With PBEsol, we obtain for an Y6Al2O(111) slab (Fm-3m, cubic) a surface formation energy of 1.1 J m-2.

With r²SCAN, we obtain for the (10-11) surface of CaTiTeO6 (P312) (remark: may be polar) a surface formation energy of 1.0 J m-2.

Calculations on the (110) surface of K2Tl2Al3Si3O12Cl (P23) with r²SCAN yield a surface formation energy of 0.9 J m-2.

Calculations on a Na4LiAgAl2F12(10-14) slab (R3, rhombohedral) with r²SCAN yield a surface formation energy of 0.6 J m-2.

Calculations on a Ba3BO4F(112) slab (I4/mcm, tetragonal) with r²SCAN (remark: may be polar) yield a surface formation energy of 1.1 J m-2.

Calculations on a Ga2OCl4(1-11) slab (P-1, triclinic) with r2SCAN+rVV10 yield a surface formation energy of 0.2 J m-2.

With r²SCAN, we obtain for a Sr4Ga10Sn13(110) slab (I-43m, cubic) (remark: perhaps lowered by a distortion) a surface formation energy of 0.6 J m-2.

Calculations on a CsTaBr6(3-1-21) slab (R-3, rhombohedral) with r2SCAN+rVV10 yield a surface formation energy of 0.2 J m-2.

Calculations on a PtB(10-11) slab (P6_3/mmc, hexagonal) with r²SCAN (remark: perhaps lowered by a distortion) yield a surface formation energy of 0.5 J m-2.

With r²SCAN, we obtain for a Ca2Cu3Zn8Al6(0001) slab (R-3m, rhombohedral) a surface formation energy of 1.1 J m-2.

With r²SCAN, we obtain for a ScPd5As(113) slab (P4/mmm, tetragonal) a surface formation energy of 1.5 J m-2.

Calculations on a BiReO4(111) slab (Cmcm, orthorhombic) with r²SCAN yield a surface formation energy of 0.9 J m-2.

With r²SCAN, we obtain for a K3Pb5ThF17(11-2) slab (P1, triclinic) a surface formation energy of 0.3 J m-2.

With r2SCAN+rVV10, we obtain for an AgIn5Te8(001) slab (P-42m, tetragonal) a surface formation energy of 0.3 J m-2.

Calculations on a Sc4Te4Se(001) slab (C2/m, monoclinic) with r2SCAN+rVV10 yield a surface formation energy of 0.5 J m-2.

With PBEsol, we obtain for an Ac2O3(201) slab (C2/m, monoclinic) (remark: may be polar) a surface formation energy of 0.9 J m-2.

With r²SCAN, we obtain for a NbOsSb(100) slab (F-43m, cubic) a surface formation energy of 2.4 J m-2.

Calculations on a NOF3(110) slab (Pnma, orthorhombic) with r2SCAN+rVV10 yield a surface formation energy of 0.1 J m-2.

With r2SCAN+rVV10, we obtain for a Na2NbSe3(110) slab (C2/m, monoclinic) a surface formation energy of 0.4 J m-2.

With r²SCAN, we obtain for an α-BeH2(010) slab a surface formation energy of 0.2 J m-2.

With r²SCAN, we obtain for a Li3AuZnAlAs3(311) slab (C222_1, orthorhombic) (remark: may be polar) a surface formation energy of 0.5 J m-2.

With r²SCAN, we obtain for a half-Heusler LiCaP(110) slab a surface formation energy of 0.7 J m-2.

With r²SCAN, we obtain for a RuGa2Al(110) slab (P4_2/mnm, tetragonal) (remark: may be polar) a surface formation energy of 1.7 J m-2.

With r²SCAN, we obtain for an ordered Mg0.5Cd0.5I2(110) slab (I-4, tetragonal) a surface formation energy of 0.2 J m-2.